Calculated properties

compound, space group, case, experiment, method, remark, result
hexagonal BiC2Sc4Zn, No. 187, "(11-20) slab, 5.0 Å thick", -, r2SCAN meta-GGA, -, work function φ 3.40 eV
monoclinic Br4CaRb2, No. 12, "(110) slab, 8.2 Å thick", -, DFT-LDA, -, theoretical direct band gap 3.911 eV
tetragonal Pd3Sc4Zn, No. 123, "neutral vacancy on the Sc sublattice (next to 8 Pd and 6 Sc), 32-atom supercell, referenced to the pure elements", -, SG4, -, formation energy 2.56 eV
hexagonal FeSn2Y6, No. 189, "(10-10) slab, 20.9 Å thick", -, HSE06 hybrid DFT, -, net magnetization 0.12 μB/atom
orthorhombic Al3Co5Fe4, No. 44, -, -, r2SCAN meta-GGA, -, cell volume per atom 11.5 Å³ per atom
triclinic BaF12Rh2, No. 2, "2D sheet, thickness 1 layer", -, HSE06+D3(BJ), -, net magnetization 0.27 μB/atom
monoclinic FO3PSn, No. 14, "2D sheet, thickness 1 layer", -, r²SCAN+rVV10, -, mean nearest-neighbour distance 1.627 angstrom; z_max − z_min of the atomic positions 4.706 angstrom; a-axis lattice constant 4.587 angstrom; lattice parameter b 6.024 angstrom
Nb5Mo, P4/mmm, -, -, r²SCAN+SOC, -, cell volume per atom 17.6 Å³ per atom
monoclinic AlBaO6Ti2, No. 8, -, -, HSE12, -, theoretical HOMO-LUMO energy gap ΔEHL 2.404 eV; maximum spin magnetic moment on a single atom 0.893 μB
monoclinic Al2In3N3P2, No. 8, "(010) slab, 7.2 Å thick", -, DFT (PBEsol), -, ionization potential 5.19 eV
Ti3B4, C2/m, -, -, r²SCAN+rVV10, -, "near-Fermi-level density of states (DOS, window half-width ≈ 0.4 eV) 0.363 states/eV per atom"
La5Sn2Ge, Pbam, "(010) surface, 12.7 Å film", -, mBEEF, doubtful: it includes the strain energy of another functional's geometry, E_surf 0.81 J/m²
BeY3CrS7, P63, -, -, HISS, not the ground state, theoretical largest spacing between adjacent energy levels near the Fermi level 2.329 eV; theoretical HOMO-LUMO energy gap ΔEHL 2.329 eV; maximum spin magnetic moment on a single atom 2.958 μB
As2Mg, -, "thin (001)-oriented layer, thickness t ≈ 8 Å", -, HSE06 hybrid DFT, -, electron affinity (EA) 3.33 eV
orthorhombic Ir2MgRhY3Zn2, No. 38, "(010) slab, 12.3 Å thick", -, r²SCAN+SOC, -, "near-Fermi-level density of states (DOS, window half-width ≈ 0.2 eV) 0.347 states/eV per atom"
trigonal Ca3Ga2Sr3Zn4, No. 156, -, -, r2SCAN meta-GGA, -, "near-Fermi-level density of states (DOS, window half-width ≈ 0.4 eV) 0.581 states/eV per atom; energy of mixing ΔE_mix (reference states: Ca3Zn2Ga and Sr3Zn2Ga, both in space group P-3m1) 13.71 meV atom⁻¹"
MgAl2O4, Cmcm, "S substituting for O (next to 2 Al and 2 Mg), 1 in 40", -, HSE06 hybrid DFT, -, a-axis lattice constant 2.782 angstrom; lattice parameter b 9.209 angstrom; c-axis lattice parameter 9.508 angstrom; average bond length at the dopant site (4 nearest neighbors) 2.197 angstrom; relative variation of the volume per atom 2.517 %
rhombohedral Co2Ni2Ru3, No. 166, "(10-11) slab, 8.9 Å thick", -, r2SCAN meta-GGA, -, E_surf 2.45 J/m²
trigonal ordered MoS1.75Se0.25, No. 156, "neutral vacancy on the Mo sublattice (site 4 of 4), periodic cell with 36 atoms", -, rev-vdW-DF2, "doubtful: the moment doesn't fit the electron count, so bands are partly filled on this k-mesh", cell spin magnetic moment 1.357 μB; maximum spin magnetic moment on a single atom 0.131 μB
monoclinic Al3Sr2Zn, No. 8, "(010) slab, 11.7 Å thick", -, r2SCAN meta-GGA, -, "near-Fermi-level density of states (DOS, window half-width ≈ 0.2 eV) 0.560 states/eV per atom"
hexagonal Co4Ni3, No. 176, "neutral vacancy on the Co sublattice (next to 9 Co and 3 Ni), in the nickel-rich limit, using a cell of 28 atoms", -, HSE06 hybrid DFT, doubtful: it includes the strain energy of another functional's geometry, formation energy 0.50 eV
triclinic O8P2SrZr, No. 2, "Hf dopant on a Zr site, 1 of 4 replaced", -, r2SCAN meta-GGA, -, a-axis lattice constant 5.142 angstrom; lattice parameter b 7.747 angstrom; c-axis lattice parameter 7.904 angstrom; average bond length at the dopant site (7 nearest neighbors) 2.136 angstrom; relative variation of the volume per atom -0.210 %
rhombohedral ordered K0.8Na0.2At, No. 166, -, -, HSE06 hybrid DFT, -, theoretical largest spacing between adjacent energy levels near the Fermi level 3.694 eV; theoretical HOMO-LUMO energy gap ΔEHL 3.694 eV
triclinic ordered ZnSe0.5Te0.5, No. 1, "As dopant on a Se site (site 1 of 2), 1 of 8 replaced", "undoped ZnSe0.5Te0.5 (alloy, F-43m): band gap = 2.12 eV", HSE06 hybrid DFT, -, theoretical largest spacing between adjacent energy levels near the Fermi level 1.947 eV; theoretical HOMO-LUMO energy gap ΔEHL 0.000 eV
trigonal N6TiZr5, No. 164, -, -, HISS, -, "near-Fermi-level density of states (DOS, window half-width ≈ 0.4 eV) 0.287 states/eV per atom"
tetragonal Ge2La2Pd5, No. 123, "neutral vacancy on the Pd sublattice (14-fold site), 36-atom supercell, referenced to the pure elements", -, BEEF-vdW, doubtful: it includes the strain energy of another functional's geometry, formation energy 1.72 eV
tetragonal Ga2Hf6N, No. 123, -, -, r2SCAN meta-GGA, -, cell volume per atom 18.1 Å³ per atom
Mg2Y4MnCrB2, I4/mmm, -, -, MACE-MPA-0 (machine-learned potential), -, B0 51 GPa
rhombohedral F2NiPt, No. 166, "(11-20) slab, 4.2 Å thick", -, r2SCAN meta-GGA, -, E_surf 1.02 J/m²
trigonal CrMo2N4Nb, No. 156, "F dopant on a N site (next to 6 Mo), 1 of 16 replaced", -, DFT (PBEsol), -, "near-Fermi-level density of states (DOS, window half-width ≈ 0.4 eV) 0.554 states/eV per atom"
monoclinic C2Hf8N3, No. 12, -, -, PET-OMat-S (machine-learned potential), -, cell volume per atom 14.7 Å³ per atom
monoclinic O6Sr2TiZr, No. 12, "neutral vacancy on the O sublattice (4-fold site), 30-atom supercell, referenced to the pure elements", -, DFT (PBEsol), doubtful, formation energy 6.17 eV